[r2SCAN with spin–orbit coupling] BiCuPdS3 (P212121, #19): valence spin splitting = 0.00 meV, conduction spin splitting = 86 meV
[r2SCAN with spin–orbit coupling] HP-clinoenstatite magnesium metasilicate: valence spin splitting = 0.00 meV, valence spin splitting coefficient α = 0.00 eV Å, conduction spin splitting = 0.00 meV, conduction spin splitting coefficient α = 0.00 eV Å
[r2SCAN with spin–orbit coupling] elemental silicon (Si) (Pbam, #55): valence spin splitting = 0.00 meV, valence spin splitting coefficient α = 0.00 eV Å, conduction spin splitting = 0.00 meV, conduction spin splitting coefficient α = 0.00 eV Å
[r2SCAN with spin–orbit coupling] Se2O3F2 (P-1, #2): valence spin splitting = 0.00 meV, valence spin splitting coefficient α = 0.00 eV Å, conduction spin splitting = 0.00 meV, conduction spin splitting coefficient α = 0.00 eV Å
[r2SCAN with spin–orbit coupling] Ca3Ce2HfP6 (C2/m, #12): valence spin splitting = 0.00 meV, valence spin splitting coefficient α = 0.00 eV Å, conduction spin splitting = 0.00 meV, conduction spin splitting coefficient α = 0.00 eV Å
[r2SCAN with spin–orbit coupling] Fr2KScF6 (Fm-3m, #225): valence spin splitting = 0.00 meV, valence spin splitting coefficient α = 0.00 eV Å, conduction spin splitting = 0.00 meV, conduction spin splitting coefficient α = 0.00 eV Å
[r2SCAN with spin–orbit coupling] Y2SnF8 (C2/m): valence spin splitting = 0.00 meV, valence spin splitting coefficient α = 0.00 eV Å, conduction spin splitting = 0.00 meV, conduction spin splitting coefficient α = 0.00 eV Å
[r2SCAN with spin–orbit coupling] In2SiClF5 (I4mm, #107): valence spin splitting = 0.00 meV, conduction spin splitting = 0.00 meV
[r2SCAN with spin–orbit coupling] Fr3Hg2Cl7 (I4/mmm): valence spin splitting = 0.00 meV, valence spin splitting coefficient α = 0.00 eV Å, conduction spin splitting = 0.00 meV, conduction spin splitting coefficient α = 0.00 eV Å
[r2SCAN with spin–orbit coupling] Ac2H2SeS (P-3m1, #164): valence spin splitting = 0.00 meV, valence spin splitting coefficient α = 0.00 eV Å, conduction spin splitting = 0.00 meV, conduction spin splitting coefficient α = 0.00 eV Å
[r2SCAN with spin–orbit coupling] CaScF5 (C2/c, #15): valence spin splitting = 0.00 meV, valence spin splitting coefficient α = 0.00 eV Å, conduction spin splitting = 0.00 meV, conduction spin splitting coefficient α = 0.00 eV Å
[r2SCAN with spin–orbit coupling] Cs2SnS4 (C2/m, #12): valence spin splitting = 0.00 meV, valence spin splitting coefficient α = 0.00 eV Å, conduction spin splitting = 0.00 meV, conduction spin splitting coefficient α = 0.00 eV Å
[r2SCAN with spin–orbit coupling] RbAg2PS4 (I-42m): valence spin splitting = 0.00 meV, conduction spin splitting = 0.00 meV
[r2SCAN with spin–orbit coupling] Ba2OsO6 (Fm-3m, #225): valence spin splitting = 0.00 meV, valence spin splitting coefficient α = 0.00 eV Å, conduction spin splitting = 0.00 meV, conduction spin splitting coefficient α = 0.00 eV Å
[r2SCAN with spin–orbit coupling] disodium trisilicate (Na2Si3O7) (C2/c, #15): valence spin splitting = 0.00 meV, valence spin splitting coefficient α = 0.00 eV Å, conduction spin splitting = 0.00 meV, conduction spin splitting coefficient α = 0.00 eV Å
[r2SCAN with spin–orbit coupling] MgAl3SiO6(BO3) (Pnma): valence spin splitting = 0.00 meV, valence spin splitting coefficient α = 0.00 eV Å, conduction spin splitting = 0.00 meV, conduction spin splitting coefficient α = 0.00 eV Å
[r2SCAN with spin–orbit coupling] C7H12NO5P (P-1, #2): valence spin splitting = 0.00 meV, valence spin splitting coefficient α = 0.00 eV Å, conduction spin splitting = 0.00 meV, conduction spin splitting coefficient α = 0.00 eV Å
[r2SCAN with spin–orbit coupling] KIn2AcBr6 (R3, #146): valence spin splitting = 20 meV, valence spin splitting coefficient α = 0.09 eV Å, conduction spin splitting = 68 meV
[r2SCAN with spin–orbit coupling] BeV2O6 (C2/c, #15): valence spin splitting = 0.00 meV, valence spin splitting coefficient α = 0.00 eV Å, conduction spin splitting = 0.00 meV, conduction spin splitting coefficient α = 0.00 eV Å
[r2SCAN with spin–orbit coupling] Na6PbI8 (Fm-3m, #225): valence spin splitting = 0.00 meV, valence spin splitting coefficient α = 0.00 eV Å, conduction spin splitting = 0.00 meV, conduction spin splitting coefficient α = 0.00 eV Å
[r2SCAN with spin–orbit coupling] Na3GaF6 (R-3): valence spin splitting = 0.00 meV, valence spin splitting coefficient α = 0.00 eV Å, conduction spin splitting = 0.00 meV, conduction spin splitting coefficient α = 0.00 eV Å
[r2SCAN with spin–orbit coupling] YBiCu2O2Se2 (P4mm, #99): valence spin splitting = 0.00 meV, conduction spin splitting = 42 meV, conduction spin splitting coefficient α = 0.90 eV Å
[r2SCAN with spin–orbit coupling] C10H13N2O7Re (P-1): valence spin splitting = 0.00 meV, valence spin splitting coefficient α = 0.00 eV Å, conduction spin splitting = 0.00 meV, conduction spin splitting coefficient α = 0.00 eV Å
[r2SCAN with spin–orbit coupling] Ca2HgCl6 (C2/m, #12): valence spin splitting = 0.00 meV, valence spin splitting coefficient α = 0.00 eV Å, conduction spin splitting = 0.00 meV, conduction spin splitting coefficient α = 0.00 eV Å